{"formula": "Cd4MgSe2Te3", "sg": "R3m, no. 160", "xc": "r2SCAN meta-GGA", "energy of formation [eV per atom]": -0.74}
{"formula": "CaIn2S4", "sg": "Fd-3m", "xc": "HSE06 hybrid DFT", "remark": "doubtful: it includes the strain energy of another functional's geometry", "energy of formation [eV per atom]": -1.10}
{"formula": "BaRu2O6", "sg": "P-31m, no. 162", "xc": "WC", "remark": "doubtful: it includes the strain energy of another functional's geometry", "energy of formation [eV per atom]": -1.51}
{"formula": "SrPb2S3", "sg": "P-3m1, no. 164", "xc": "PET-MAD-S 1.6 (machine-learned potential)", "energy of formation [eV per atom]": -1.30}
{"formula": "TeO2", "sg": "P4_2/mbc, no. 135", "xc": "DFT-LDA", "remark": "doubtful: it includes the strain energy of another functional's geometry", "energy of formation [eV per atom]": -1.30, "experiment": "TeO2 (P41212): formation enthalpy = -321.7 kJ/mol (298 K)"}
{"formula": "VGeSb", "sg": "I4mm, no. 107", "xc": "HSE06 hybrid DFT", "energy of formation [eV per atom]": -0.01}
{"formula": "LaScO2", "sg": "R-3m, no. 166", "xc": "HSE06 hybrid DFT", "energy of formation [eV per atom]": -2.96}
{"formula": "Ga3Al2BAs6", "sg": "P3m1, no. 156", "xc": "HSE06 hybrid DFT", "energy of formation [eV per atom]": -0.34}
{"formula": "FePb2", "sg": "P4_2/mnm, no. 136", "xc": "SevenNet-0 (machine-learned potential)", "remark": "not the ground state", "energy of formation [eV per atom]": 0.40}
{"formula": "CsLaIn2Br6", "sg": "R3, no. 146", "xc": "r2SCAN+SOC", "energy of formation [eV per atom]": -1.71}
{"formula": "Ni2CuSi", "sg": "I4/mmm, no. 139", "xc": "r2SCAN meta-GGA", "energy of formation [eV per atom]": -0.34}
{"formula": "RuWO4", "sg": "I4_1md, no. 109", "xc": "DFT-LDA", "energy of formation [eV per atom]": -2.12}
{"formula": "Hf2Ni2AlSb", "sg": "I-42d, no. 122", "xc": "SevenNet-l3i5 (machine-learned potential)", "energy of formation [eV per atom]": -0.64}
{"formula": "Y2Ag3Pt3P2", "sg": "Fmm2", "xc": "r2SCAN meta-GGA", "energy of formation [eV per atom]": -0.67}
{"formula": "Zr2Ti3Ir", "sg": "R-3m, no. 166", "xc": "r2SCAN meta-GGA", "energy of formation [eV per atom]": -0.49}
{"formula": "Na4Ca4As3P", "sg": "P-43m", "xc": "optB86b-vdW", "energy of formation [eV per atom]": -0.88}